First-principles data

According to HSE06, Hf3Co2Zn3(10-10) (P-62m) (slab thickness = 11.6 Å) has a WF of 3.78 eV.
According to LDA, a two-dimensional crystal of Co2AsTe2 (P63/mmc) (3L) has a WF of 4.84 eV.
At the PBEsol level, PtPdNi2(11-20) (R-3m) (slab thickness = 6.6 Å) shows a WF of 4.88 eV.
At the MS0 level, the (0001) surface of Cs2TaBr6 (P-3m1) (6.3 Å film) shows a WF of 3.37 eV.
At the PBEsol level, MnAu2Ag6(001) (C2/m) (slab thickness = 12.1 Å) shows a WF of 4.46 eV.
At the optB88-vdW level, TaSn(001) (P213) (slab thickness = 8.1 Å) shows a WF of 4.40 eV.
At the HSE06 level, Sc2Ge(001) (P4/nmm) (slab thickness = 22.3 Å) shows a WF of 3.10 eV.
According to HISS, ZrCuGa(11-20) (P-6m2) (slab thickness = 6.2 Å) has a WF of 4.27 eV.